Calculated properties

Q: What does harmonic transition-state theory on r2SCAN+rVV10//rev-vdW-DF2 give for Rh(CH$_{2}$CHCH$_{2}$)$_{3}$* → Rh(CH$_{2}$CHCH$_{2}$)$_{2}$* + CH$_{2}$CHCH$_{2}$* on Rh(111) precovered with 3.8 I atoms/nm² (slab cell with a surface area of 1.57 nm²) (remark: the same calculation in rev-vdW-DF2 missed its lab check on clean surfaces' barriers; only an estimate, as no saddle converged; the slab's lower magnetic state isn't used)?
A: The log10 of the forward rate constant in s⁻¹ (200 °C) is 11.2, the log10 of the forward rate constant in s⁻¹ (300 °C) is 11.5, the log10 of the forward rate constant in s⁻¹ (400 °C) is 11.7 and the log10 of the backward rate constant in s⁻¹ (300 °C, per site at unit coverages) is -6.7.